Computed values

vdW-DF3-opt2 gives CaHOF (R3m) (+1.6% biaxial strain in the (0001) plane, other dimensions held) an energy relative to the unstrained cell of 2.748 meV/atom and a mean in-plane stress, positive in tension of 2.114 GPa.